{"compound": "4H-SiC", "space_group": "P63mc", "system": "(11-20) in-plane biaxial strain of -1.6%", "method": "PBEsol", "remark": "doubtful: the result may have an error that comes from the set-up or the analysis", "conduction-band effective mass [m_0]": 0.34, "experimental value": "unstrained SiC (4H, P63mc): electron mass = 0.36 m_e (conductivity)"}
{"compound": "cubic pyrochlore Y2Ge2O7", "system": "[111] axis strained uniaxially by +2.4%", "method": "r2SCAN", "conduction-band effective mass [m_0]": 0.33}
{"compound": "ordered ZnGeAs0.5P1.5", "space_group": "C2", "system": "at 6 GPa", "method": "PBE+D3", "conduction-band effective mass [m_0]": 0.36}
{"compound": "CuAu-ordered GaAs0.5P0.5", "system": "(001) in-plane biaxial strain of -4.5%", "method": "PBEsol", "conduction-band effective mass [m_0]": 0.32}
{"compound": "O3-NaScO2", "space_group": "R-3m", "method": "PBE", "conduction-band effective mass [m_0]": 1.22}
{"compound": "Cs2PdF6", "space_group": "Fm-3m", "system": "[111] axis strained uniaxially by +2%", "method": "WC", "conduction-band effective mass [m_0]": 4.00}
{"compound": "ordered InGa0.5Al0.5O3", "space_group": "R3", "method": "SCAN", "conduction-band effective mass [m_0]": 0.24}
{"compound": "CuZrWO6", "space_group": "P42nm", "method": "LDA+U", "conduction-band effective mass [m_0]": 2.43}
{"compound": "TiSiO4", "space_group": "Cmmm", "method": "WC", "conduction-band effective mass [m_0]": 0.82}
{"compound": "WO3", "space_group": "Pm-3m", "method": "PBE", "remark": "doubtful", "conduction-band effective mass [m_0]": 0.25, "experimental value": "WO3 (P21/c): electron mass = 0.9 m_e (298 K, approximate value)"}
{"compound": "LaScO3", "space_group": "R-3c", "system": "at 4 GPa", "method": "PBEsol", "conduction-band effective mass [m_0]": 1.02}
{"compound": "vacancy-ordered double perovskite Rb2SnCl6", "system": "uniaxially strained by +3% along [110], zero transverse strain", "method": "PBEsol", "conduction-band effective mass [m_0]": 0.51}
{"compound": "MgSnS3", "space_group": "P1", "method": "LDA", "remark": "doubtful", "conduction-band effective mass [m_0]": 0.16}
{"compound": "ordered HfS1.75Se0.25", "space_group": "P3m1", "method": "revPBE", "conduction-band effective mass [m_0]": 0.52}
{"compound": "cristobalite-type AlPO4", "space_group": "I-4", "method": "r2SCAN", "conduction-band effective mass [m_0]": 0.56}
{"compound": "ScGe2SbS5", "space_group": "P3m1", "method": "GLLB-SC", "conduction-band effective mass [m_0]": 0.75}
{"compound": "Pb2HfTiS6", "space_group": "Pmm2", "method": "PBE", "remark": "doubtful", "conduction-band effective mass [m_0]": 0.71}
{"compound": "In3Al2GaP3As3", "space_group": "Cm", "system": "[001] axis strained uniaxially by -1%", "method": "PBE", "conduction-band effective mass [m_0]": 0.06}
{"compound": "ScBN2", "space_group": "Pmma", "method": "vdW-DF", "conduction-band effective mass [m_0]": 0.37}
{"compound": "YScGaN3", "space_group": "Imm2", "method": "PBE", "conduction-band effective mass [m_0]": 0.37}
{"compound": "ScSbSe2Te", "space_group": "R3m", "method": "PBE+D2", "conduction-band effective mass [m_0]": 0.54}
{"compound": "ordered Mg0.5Zn0.5Sn0.5Ge0.5O3", "space_group": "R3", "system": "at 2 GPa", "method": "PBEsol", "conduction-band effective mass [m_0]": 0.25}
{"compound": "cotunnite-type CaH2", "space_group": "Pnma", "system": "-2.4% biaxial strain in the (010) plane", "method": "WC", "remark": "doubtful: the result may have an error that comes from the set-up or the analysis", "conduction-band effective mass [m_0]": 0.71}
{"compound": "CdZnSn2O6", "space_group": "R3", "method": "PBE", "conduction-band effective mass [m_0]": 0.16}